{"formula": "Mg1 Pb2 S1 Sn1 Te3", "sg": "#6", "xc": "PBEsol", "bulk modulus B [GPa]": 38}
{"formula": "TiSnPtS6", "sg": "R3", "case": "at 4 GPa", "xc": "LDA", "calculated VBM–CBM gap [eV]": 0.00}
{"formula": "ordered Ge₀.₁₂₅Si₀.₈₇₅", "sg": "#115", "case": "under uniaxial strain of -4.5% in the [001] direction", "xc": "GFN1-xTB (tight binding)", "strain-induced change in total energy [meV per atom]": 11.68, "uniaxial tensile stress (negative in compression) [GPa]": -3.548}
{"formula": "ordered Mg₀.₇₅Zn₀.₂₅O", "sg": "#187", "case": "+0.75% equibiaxial strain in (0001)", "xc": "r2SCAN", "relative change in the (0001) interplanar spacing [%]": -0.543}
{"formula": "Al2 Au1 Ti1", "sg": "#123", "xc": "r2SCAN+SOC", "D(E) averaged from about 0.2 eV below to about 0.2 eV above EF [states/eV per atom]": 0.426, "average electron speed at the Fermi level [10⁵ m/s]": 5.291}
{"formula": "Mo4 N3", "sg": "#139", "case": "at the lattice parameters of Nb₄N₃", "xc": "PBEsol", "remark": "without LO-TO splitting", "highest phonon wavenumber at q = 0 (without LO–TO splitting) [1/cm]": 551}
{"formula": "Hf2 In1 N1", "sg": "#194", "case": "+1% equibiaxial strain in (112̄0)", "xc": "r2SCAN", "relative change in the (112̄0) interplanar spacing [%]": -0.591}
{"formula": "Al1 O6 Sc1 Y2", "sg": "#12", "xc": "PBEsol", "speed of sound (shear waves, polycrystal) [km/s]": 3.865, "Debye temperature (elastic) [K]": 576.1}